{"compound": "SrCo2Ga2", "space_group": "P4/nmm, #129", "system": "(100) facet, 10.4 Å film", "method": "optB88-vdW", "net moment [μB per atom]": 0.1}
{"compound": "FeN2", "space_group": "Pnnm, #58", "system": "(010) facet, 9.1 Å film", "method": "r2SCAN", "net moment [μB per atom]": 0.6}
{"compound": "IrNi5", "space_group": "Amm2", "system": "(010) surface, 3.8 Å film", "method": "r2SCAN", "net moment [μB per atom]": 0.9}
{"compound": "WTi2S6", "space_group": "P-31m", "method": "r2SCAN", "net moment [μB per atom]": 0.2}
{"compound": "NiMoO4", "space_group": "Cmcm, #63", "method": "PBEsol", "net moment [μB per atom]": 0.3}
{"compound": "Mg2NiBr6", "space_group": "C2/m, #12", "system": "nanosheet, 2 layers", "method": "rVV10", "net moment [μB per atom]": 0.2}
{"compound": "Sr2MnO3Cl", "space_group": "P4/nmm, #129", "system": "(100) facet, 5.8 Å film", "method": "HISS", "net moment [μB per atom]": 0.6}
{"compound": "V2Mn3CoSi2", "space_group": "R3m, #160", "system": "(11-20) facet, 9.9 Å film", "method": "r2SCAN", "remark": "doubtful", "net moment [μB per atom]": 0.4}